Calculated properties

Task: estimate the r²SCAN+rVV10 shifted to the HSE06 gap result for CsRb2ScCl6 in P21/c.
Answer: direct absorption onset at α = 1 μm⁻¹ 5.81 eV, theoretical E_onset − Eg 0.14 eV, direct absorption onset at α = 10 μm⁻¹ 6.02 eV, linear absorption coefficient (direct transitions, 589 nm) 0.00 per μm and limiting efficiency of a 0.5-micrometre-thick solar cell based on the direct absorption spectrum 0.0 %

Task: estimate the r²SCAN+rVV10 shifted to the HSE06 gap result for Pr(HPO3)(H2PO2)·2H2O in P212121 (remark: 4f levels left out).
Answer: direct absorption onset at α = 1 μm⁻¹ 7.43 eV, theoretical E_onset − Eg 0.28 eV, direct absorption onset at α = 10 μm⁻¹ 7.81 eV, linear absorption coefficient (direct transitions, 589 nm) 0.00 per μm and limiting efficiency of a 0.5-micrometre-thick solar cell based on the direct absorption spectrum 0.0 %

Q: What does r²SCAN+rVV10 shifted to the HSE06 gap give for BiAc3Cs4S8 in R-3m?
A: The direct absorption onset at α = 1 μm⁻¹ is 3.70 eV, the theoretical E_onset − Eg is 0.35 eV, the direct absorption onset at α = 10 μm⁻¹ is 3.88 eV, the linear absorption coefficient (direct transitions, 589 nm) is 0.00 per μm and the limiting efficiency of a 0.5-micrometre-thick solar cell based on the direct absorption spectrum is 0.5 %.

Task: estimate the r²SCAN shifted to the HSE06 gap + SOC result for SrAtF in P4/nmm.
Answer: direct absorption onset at α = 1 μm⁻¹ 3.45 eV, theoretical E_onset − Eg 0.10 eV, direct absorption onset at α = 10 μm⁻¹ 4.30 eV, linear absorption coefficient (direct transitions, 589 nm) 0.00 per μm and limiting efficiency of a 0.5-micrometre-thick solar cell based on the direct absorption spectrum 1.5 %

Task: estimate the r²SCAN shifted to the HSE06 gap result for VGa2AgO6 in C2/c.
Answer: direct absorption onset at α = 1 μm⁻¹ 3.76 eV, theoretical E_onset − Eg 0.01 eV, direct absorption onset at α = 10 μm⁻¹ 3.93 eV, linear absorption coefficient (direct transitions, 589 nm) 0.00 per μm and limiting efficiency of a 0.5-micrometre-thick solar cell based on the direct absorption spectrum 0.4 %

Task: estimate the r²SCAN shifted to the HSE06 gap result for Cr2LuCsO8 in P-3m1.
Answer: direct absorption onset at α = 1 μm⁻¹ 4.07 eV, theoretical E_onset − Eg 0.10 eV, direct absorption onset at α = 10 μm⁻¹ 4.18 eV, linear absorption coefficient (direct transitions, 589 nm) 0.00 per μm and limiting efficiency of a 0.5-micrometre-thick solar cell based on the direct absorption spectrum 0.0 %

Task: estimate the r²SCAN+rVV10 shifted to the HSE06 gap result for LaAl3Br12 in P3121.
Answer: direct absorption onset at α = 1 μm⁻¹ 4.91 eV, theoretical E_onset − Eg 0.05 eV, direct absorption onset at α = 10 μm⁻¹ 5.80 eV, linear absorption coefficient (direct transitions, 589 nm) 0.00 per μm and limiting efficiency of a 0.5-micrometre-thick solar cell based on the direct absorption spectrum 0.0 %

Q: What does r²SCAN+U shifted to the HSE06 gap give for VCrMg30O32 in P4/mmm?
A: The direct absorption onset at α = 1 μm⁻¹ is 5.48 eV, the theoretical E_onset − Eg is 2.69 eV, the direct absorption onset at α = 10 μm⁻¹ is 5.55 eV, the linear absorption coefficient (direct transitions, 589 nm) is 0.00 per μm and the limiting efficiency of a 0.5-micrometre-thick solar cell based on the direct absorption spectrum is 0.2 %.

Task: estimate the r²SCAN shifted to the HSE06 gap result for LaCs3F6 in C2/m.
Answer: direct absorption onset at α = 1 μm⁻¹ 8.27 eV, theoretical E_onset − Eg 0.56 eV, direct absorption onset at α = 10 μm⁻¹ 9.13 eV, linear absorption coefficient (direct transitions, 589 nm) 0.00 per μm and limiting efficiency of a 0.5-micrometre-thick solar cell based on the direct absorption spectrum 0.0 %

Q: What does r²SCAN shifted to the HSE06 gap give for KNa2SnF8 in P2/m?
A: The direct absorption onset at α = 1 μm⁻¹ is 4.47 eV, the theoretical E_onset − Eg is 0.01 eV, the direct absorption onset at α = 10 μm⁻¹ is 4.87 eV, the linear absorption coefficient (direct transitions, 589 nm) is 0.00 per μm and the limiting efficiency of a 0.5-micrometre-thick solar cell based on the direct absorption spectrum is 0.0 %.

Q: What does r²SCAN shifted to the HSE06 gap give for Li6Ge2O7 in P21/c?
A: The direct absorption onset at α = 1 μm⁻¹ is 5.99 eV, the theoretical E_onset − Eg is 0.08 eV, the direct absorption onset at α = 10 μm⁻¹ is 6.53 eV, the linear absorption coefficient (direct transitions, 589 nm) is 0.00 per μm and the limiting efficiency of a 0.5-micrometre-thick solar cell based on the direct absorption spectrum is 0.0 %.

Task: estimate the r²SCAN+U+rVV10 shifted to the HSE06 gap result for alpha-CrF4 in P42/mnm.
Answer: direct absorption onset at α = 1 μm⁻¹ 3.51 eV, theoretical E_onset − Eg 0.02 eV, direct absorption onset at α = 10 μm⁻¹ 5.33 eV, linear absorption coefficient (direct transitions, 589 nm) 0.00 per μm and limiting efficiency of a 0.5-micrometre-thick solar cell based on the direct absorption spectrum 1.0 %